Simulation summary

* tetragonal β-Bi₂O₃: DD-RSH-CAM with spin-orbit coupling calculated bandgap energy 3.08 eV [lab value: band gap = 2.58 eV (β, indirect)]